Ba5MgGa2 [I4/mcm]; r2SCAN; net moment 0.10 μB/atom
Ce5NpN6 [C2/m]; r2SCAN; net moment 0.58 μB/atom
Ca2Rh2O7 [Fd-3m]; r2SCAN; net moment 0.36 μB/atom
PuTiF7 [P21]; r2SCAN; net moment 0.56 μB/atom
Mn2Fe3Cr(PO4)6 [P1]; r2SCAN+U; net moment 0.44 μB/atom
MnHfSe3 [Ama2]; r2SCAN+rVV10; net moment 0.00 μB/atom
CsAcMo2O7 [P4/mmm]; r2SCAN+U; net moment 0.00 μB/atom
BaTaV2O8 [P1]; r2SCAN+U; net moment 0.00 μB/atom
AcNpN2F [P4/nmm]; r2SCAN; net moment 0.58 μB/atom
La4Co7Ge6 [Im-3m]; r2SCAN; net moment 0.06 μB/atom
KTlMnCl4 [P21/m]; r2SCAN+U+rVV10; net moment 0.00 μB/atom
LiCa2IrO6 [P21/c]; r2SCAN; net moment 0.20 μB/atom
Ca2MnAlS5 [Cmc21]; r2SCAN; net moment 0.00 μB/atom
AgHg2F6 [P42/mnm]; r2SCAN; net moment 0.00 μB/atom
NiRh3Pt12 [P4/mmm]; r2SCAN; net moment 0.48 μB/atom
K3Na2TeO6 [C2/m]; r2SCAN; net moment 0.08 μB/atom
Sc2Fe5SnB2 [P4/mbm]; r2SCAN; net moment 0.00 μB/atom
La2EuS4 [I-42d]; r2SCAN; net moment 1.00 μB/atom
CuInTi4Se8 [R3m]; r2SCAN; net moment 0.00 μB/atom
CeIn3Br6 [P21/c]; r2SCAN+U; net moment 0.10 μB/atom
Pa3Pu2O9 [I-4m2]; r2SCAN+U; net moment 0.93 μB/atom
PbCu(SO4)(OH)2 [P21/m]; r2SCAN+rVV10; net moment 0.09 μB/atom
Ba2MnO3F [P4/nmm]; r2SCAN+U; net moment 0.57 μB/atom
Sr2LaV3O9 [C2/m]; r2SCAN+U; net moment 0.00 μB/atom